r2SCAN run on clean Pt(111) surface, one impact of a neutral 6.8 eV Xe atom, angle to normal: 45°, impact parameters: 1.17 Å and 1.94 Å (two top-layer Pt atoms), slab temperature: 0 K, time: at max. force on projectile (remark: not checked against measurements; one trajectory, not a mean) finished: E_pot relative to the resting slab plus the isolated projectile = 3.05 eV
r2SCAN+rVV10 on r2SCAN geometries run on clean W(100) surface, one impact of a neutral 8 eV He atom, incident along the normal, on a line that passes 1.86 Å from W at the top and 1.91 Å from W at the top, slab at 0 K, at the moment of the greatest force on the projectile (remark: not checked against measurements; one trajectory, not a mean) finished: E_pot relative to the resting slab plus the isolated projectile = 6.52 eV
RPBE on r2SCAN geometries run on bare Si(100), with buckled dimers (p(2×2)), one impact of a neutral 12 eV He atom, incident along the normal, on a line that passes 1.79 Å from Si at the top and 0.84 Å from Si 1.4 Å below the top, slab at 0 K, at the moment of the greatest force on the projectile (remark: not checked against measurements; one trajectory, not a mean) finished: E_pot relative to the resting slab plus the isolated projectile = 6.19 eV